Formula, System, Method, Remark, Result
WBr4–Br bond-breaking step WBr5* → WBr4* + Br* on Si-terminated t-WSi2(112) with 4.8 CH3 nm⁻² preadsorbed, 1.24 nm² cell, harmonic transition-state theory on optB88-vdW//rev-vdW-DF2, "the same calculation in rev-vdW-DF2 missed its lab check on clean surfaces' barriers; the surface itself rearranges; the layer rearranges into a higher form than its reference, and a lower one may exist; may be too fast, as any rise to the separated fragments isn't counted", log10 of the forward rate constant in s⁻¹ (200 °C) 10.5; log10 of the forward rate constant in s⁻¹ (300 °C) 10.9; log10 of the forward rate constant in s⁻¹ (400 °C) 11.2
Ga on As's site near the interface of Al2O3 on cation-terminated In0.5Ga0.5As(001), "0.7 Å into the In0.5Ga0.5As from interface 2, the lower cation-terminated (001) face of In0.5Ga0.5As against Al2O3, at a site bonded to 2 Ga + 2 In, Fermi level at the VBM of In0.5Ga0.5As, against α-Ga and grey As", DFT-HSE06, one site in one model; includes a wider rearrangement of the stack; not converged with the cell's size; a hybrid's energy for a metal is a doubtful reference; not checked against measurements, formation energy (charge 0) 1.34 eV
rhombohedral Sb2Te3, platinum interstitial (Pt_i), DFT-HSE06, -, "distance from the Pt atom to its nearest neighbour, Te (charge 0) 2.55 Å"
gaseous NbF5(OMe2), name: (dimethyl ether)pentafluoroniobium, ωB97X-D3(BJ), -, zero-point energy 2.572 eV
Si impurity in a Σ3(110) twist boundary of BCC W, "substituting for W, 2.35 solute atoms per nm²", LAK + Landauer transport, the same calculation in r2SCAN missed its lab check on pure metals' clean boundaries; the functionals differ widely on the added resistance; may not be converged, specific resistance added to the clean boundary's 0.020 fΩ m²; specific resistance 2.08 fΩ m²; mean electron reflection probability 59.3 %; Landauer conductance per area 0.2846 ×10¹⁵ S/m²
the reactant complex of the gas-phase protolysis MoI4 + H2O2 → Mo(OOH)I3 + HI, triplet, PW6B95-D3(BJ)//ωB97X-D3(BJ), not checked against measurements, enthalpy at 298 K relative to the separated reactants -43.0 kJ/mol
hydroxylated (-111) surface of monoclinic ZrO2 with 4.5 bridging OH groups per nm², "surface Zr atom (bonded to 6 O, and to Cl of the adsorbate; 1.5 Å below the adsorbate-free surface's top heavy atom; one of 2 alike) beside intact adsorbed SiHCl3, coverage 0.75 per nm²", PBEsol ΔSCF on r2SCAN+rVV10 geometries, "its lab check passed, but had no case like this; its calibration, in a metal, may not carry over; at best metastable, as a reacted form is lower; a bond of the surface opens; less sure for a transition metal in a compound", "core-level Zr 3d5/2 binding energy (from the vacuum level of the adsorbate-free surface, calibrated to one measured line) 185.94 eV"
otherwise clean Si0.5Ge0.5(001)-(2×1) coherently strained to Si (−2.0% strain), "reaction SiH2* → SiH* + H* (decomposition of an adsorbed fragment; the group's H moves to a surface Si atom that is two bonds from its site) bridging the two atoms of one dimer (Si and Si), 2.36 nm² cell", rev-vdW-DF2//r2SCAN+rVV10, not checked against measurements; one random arrangement of the alloy; the path was followed in a higher electronic state, reaction energy 0.16 eV
low-cristobalite SiO2 (101) facet terminated by single silanols at 4.9/nm², "C atom (in C6H20HfN3O3Sn; bonded to 3 H and N; C-N 1.47 Å; one of 2 alike) of the adsorbed product of the step Sn-O-H* + Hf(NMe2)4 → Sn-O-Hf(NMe2)3* + HNMe2 (earlier: SnCl4 binds at O-H and loses Cl as HCl, then H2O replaces the grafted group's Cl with OH, releasing HCl (three times)), coverage 0.61 per nm²", PBEsol ΔSCF on r2SCAN+rVV10 geometries, not checked against measurements; the product may have lower forms, "core-level C 1s binding-energy shift (relative to C bonded to 3 H and N in gaseous Hf(NMe2)4, a mean over 8 such atoms) 0.66 eV"
Si(110)-H surface with 9.6 nm⁻² of additional adsorbed H on top of one H per top Si atom, "reaction 1/2 H2(g) → H(surface), 1.25 nm² cell", r2SCAN+rVV10, "this method missed its lab check on metals; a rebuilt layer, which a real surface needn't reach", mean reaction energy (from zero up to this coverage) 0.05 eV; mean reaction energy (from 6.4 per nm² up to this coverage) 0.02 eV
elementary step Al(CH3)3F* → Al(CH3)3* + F* at the Al/Ru-terminated (110) surface of RuAl, -, RPBE//rev-vdW-DF2, this method puts whole depositions too far uphill; a bond is so stretched that an adsorbate may be little more than its pieces, reaction energy (each species adsorbed separately) -0.14 eV
ferroelectric Pca2_1 ZrO2(001) film sandwiched between Mo(110) electrodes under short-circuit conditions, "8 cation planes thick, bcc Mo strained to fit the film, abrupt single-domain model, polarization counted from cubic fluorite, with 1/2 N added for each outermost cation at its top interface, polarized away from the top interface", r2SCAN+rVV10, not checked against measurements, out-of-plane electric field in the film (negative if it opposes the polarization) -0.4 MV/cm